Computed values

WGa [Pbcm]; r²SCAN; E_form: 0.03 eV/atom
LuYMn4 [F-43m], double counting: fixed, bands: pbesol, kelvin: 600; PBEsol+DMFT at 600 K with a fixed double counting; magnetic-ion character at the poorer band edge in DMFT, set to 0 if gapless or if a wide band determines the gap: 0.00 %
trigonal In7Ge3 [P-3m1]; GGA-PBEsol; ρ: 6.57 g/cm^3; electronic DOS g(EF): 0.31 per eV per atom
hexagonal NiO [P6_3/mmc]; r2SCAN+U; ρ: 6.75 g/cm^3; ΔE vs. competing phases: 28 meV/atom; vs lab value: NiO (Fm-3m): density 6.67 g/cm³ (slightly nickel-deficient)
MnGeTe3 [C2/m]; r²SCAN; E_form: -0.27 eV/atom
Ni5GeO4(BO3)2 [C2/c]; r2SCAN+U; volume per atom: 9.2 Å3/atom
LaBN2 [P-1]; an optimally tuned hybrid (PBE-based); optimally tuned αSR: 18.3 %; spatial spread of the Wannier orbital on which the hybrid functional is tuned: 2.65 Å²
PbAuInO5 [P-1]; r2SCAN+rVV10; E_form: -0.97 eV/atom